DFT results

compound  symmetry  case  theory  remark  result
Si2(CN2)N2  Aea2  interstitial W  DD-RSH-CAM  -  trap level E<sub>t</sub> − E<sub>v</sub> (1+/0) 3.08 eV; trap depth E<sub>c</sub> − E<sub>t</sub> (1+/0) 4.38 eV; trap level E<sub>t</sub> − E<sub>v</sub> (0/1-) 4.90 eV; trap depth E<sub>c</sub> − E<sub>t</sub> (0/1-) 2.57 eV; trap level E<sub>t</sub> − E<sub>v</sub> (1-/3-) 6.22 eV; trap depth E<sub>c</sub> − E<sub>t</sub> (1-/3-) 1.25 eV
Ru3Al2Si3  P-1  Si on Al's site, site 2i at 0.42 0.67 0.06  HSE06 hybrid DFT  further charges may be stable  trap level E<sub>t</sub> − E<sub>v</sub> (1+/0) 0.60 eV; trap depth E<sub>c</sub> − E<sub>t</sub> (1+/0) 0.00 eV